Formula  System  Theory  Remark  Reaction enthalpy at 298 K [eV]
reaction 5/2 [Al(N(CH3)2)3]2(g) + TiF4(g) → TiAl(s) + 4 AlF(g) + 15/2 HN(CH3)2(g) + 15/2 CH3NCH2(g)  -  ωB97M-V with measured sublimation enthalpies and rev-vdW-DF2's formation energy of the solid  this method missed its lab check  22.40
reaction Ru(tmm)(CO)3(g) + 1/2 Si2H6(g) → RuSi(s) + 2 C2H4(g) + 3 CO(g) + 1/2 H2(g)  tmm: trimethylenemethane  ωB97M(2) with measured sublimation enthalpies and rev-vdW-DF2's formation energy of the solid  the same calculation in ωB97M-V missed its lab check  0.64
reaction RhH(PF3)4(g) + AlCl3(g) + H2(g) → RhAl(s) + 4 PF3(g) + 3 HCl(g)  -  ωB97M-V with measured sublimation enthalpies and rev-vdW-DF2's formation energy of the solid  this method missed its lab check  2.51
reaction Ru(cymene)(chd)(g) + 43/2 O2(g) → Ru(s) + 16 CO2(g) + 11 H2O(g)  chd: 1,3-cyclohexadiene, cymene: p-cymene  ωB97M-V with measured sublimation enthalpies  this method missed its lab check  -92.43
reaction 2 PtCl2(CO)2(g) + 4 Si2Cl6(g) → Pt2Si(s) + 7 SiCl4(g) + 4 CO(g)  -  CCSD(T) with measured sublimation enthalpies and rev-vdW-DF2's formation energy of the solid  -  -5.48
reaction MoHCp(CO)3(g) + 5 HCOOH(g) → Mo(s) + 13 CO(g) + 8 H2(g)  -  ωB97M(2) with measured sublimation enthalpies  the same calculation in ωB97M-V missed its lab check  8.64
reaction Mo(CO)6(g) + Si2Cl6(g) + 3 H2(g) → MoSi2(s) + 6 CO(g) + 6 HCl(g)  -  ωB97M-V with measured sublimation enthalpies and rev-vdW-DF2's formation energy of the solid  this method missed its lab check  5.12
the reaction Al(C2H5)3(g) + Ni(CO)4(g) → NiAl(s) + 3 C2H4(g) + 4 CO(g) + 3/2 H2(g)  -  ωB97M-V with measured sublimation enthalpies and rev-vdW-DF2's formation energy of the solid  this method missed its lab check  1.98
reaction Co(CO)3(NO)(g) + Al(CH3)3(g) → CoAl(s) + HCN(g) + 4 CO(g) + 5/2 H2(g) + CH3(g)  -  ωB97M-V with measured sublimation enthalpies and rev-vdW-DF2's formation energy of the solid  this method missed its lab check  0.96
reaction 2 Ru(chd)(CO)3(g) + 3 SiH4(g) → Ru2Si3(s) + 2 C6H6(g) + 6 CO(g) + 8 H2(g)  chd: 1,3-cyclohexadiene  CCSD(T) with measured sublimation enthalpies and rev-vdW-DF2's formation energy of the solid  -  -0.72
reaction RhH(CO)4(g) + 9/4 O2(g) → Rh(s) + 4 CO2(g) + 1/2 H2O(g)  -  CCSD(T) with measured sublimation enthalpies  -  -11.86
reaction Ni(CH2CHCH2)Cp(g) + Si2H6(g) → NiSi2(s) + CpH(g) + CH3CHCH2(g) + 2 H2(g)  -  CCSD(T) with measured sublimation enthalpies and rev-vdW-DF2's formation energy of the solid  -  -2.27
reaction 3 MoH2Cp2(g) + SiH3N(CH3)2(g) → Mo3Si(s) + 6 CpH(g) + CH3NCH2(g) + 2 H2(g)  -  ωB97M-V with measured sublimation enthalpies and rev-vdW-DF2's formation energy of the solid  this method missed its lab check  -1.13
reaction 5 MoO2Cl2(g) + 22 SiHCl3(g) → Mo5Si3(s) + 19 SiCl4(g) + H2(g) + 10 H2O(g)  -  ωB97M(2) with measured sublimation enthalpies and rev-vdW-DF2's formation energy of the solid  the same calculation in ωB97M-V missed its lab check  -11.68
Ir(CH2CHCH2)3(g) + 9 HCOOH(g) → Ir(s) + 18 CO(g) + (33/2) H2(g)  -  CCSD(T) with measured sublimation enthalpies  -  11.88
the reaction Ti(N(CH3)2)3Cp(g) + 4 Al(CH3)3(g) + 9/2 H2(g) → Al3Ti(s) + AlCp(g) + 3 CH3NCH2(g) + 12 CH4(g)  -  CCSD(T) with measured sublimation enthalpies and rev-vdW-DF2's formation energy of the solid  -  -2.32
reaction Pt(CH3)3Cp(g) + 1/3 Si3H8(g) → PtSi(s) + CpH(g) + 3/2 C2H4(g) + 7/3 H2(g)  -  CCSD(T) with measured sublimation enthalpies and rev-vdW-DF2's formation energy of the solid  -  -1.85
reaction Cu(hfac)(vtms)(g) + 3 Al(CH3CH(CH2)CH3)3(g) → CuAl2(s) + Al(CH3CH(CH2)CH3)2(hfac)(g) + vtms(g) + 7/2 CH3CH(CH3)CH3(g) + 7/2 CH3C(CH2)CH3(g)  hfac: hexafluoroacetylacetonate, vtms: vinyltrimethylsilane, SiC5H12  ωB97M-V with measured sublimation enthalpies and rev-vdW-DF2's formation energy of the solid  this method missed its lab check  -2.19
reaction Nb(CH3)3Cl2(g) + 7 SiH4(g) → NbSi2(s) + 3 SiH3CH3(g) + 2 SiH3Cl(g) + 13/2 H2(g)  -  CCSD(T) with measured sublimation enthalpies and rev-vdW-DF2's formation energy of the solid  -  -4.85
reaction RuF5(g) + 7 [Al(CH3)2Cl]2(g) → RuAl2(s) + 5 Al(CH3)2F(g) + 7 Al(CH3)Cl2(g) + 11 CH3(g)  -  CCSD(T) with measured sublimation enthalpies and rev-vdW-DF2's formation energy of the solid  -  13.52
reaction Ti(N(CH3)2)4(g) + 2 SiH2I2(g) → TiSi2(s) + 4 CH3NCH2(g) + 2 H2(g) + 4 HI(g)  -  ωB97M(2) with measured sublimation enthalpies and rev-vdW-DF2's formation energy of the solid  the same calculation in ωB97M-V missed its lab check  6.33
reaction WOCl4(g) + 10 SiH3Cl(g) → WSi2(s) + 7 SiCl2(g) + SiO(g) + 15 H2(g)  -  ωB97M(2) with measured sublimation enthalpies and rev-vdW-DF2's formation energy of the solid  the same calculation in ωB97M-V missed its lab check  8.09
reaction Cu(P(CH3)3)Cp(g) → Cu(s) + P(CH3)3(g) + 5/2 C2H2(g)  -  ωB97M(2) with measured sublimation enthalpies  the same calculation in ωB97M-V missed its lab check  4.96
reaction 3 Al(CH3)3(g) + 1/2 [ScBr3]2(g) → Al3Sc(s) + 3 C2H6(g) + 3 CH3Br(g)  -  ωB97M-V with measured sublimation enthalpies and rev-vdW-DF2's formation energy of the solid  this method missed its lab check  2.67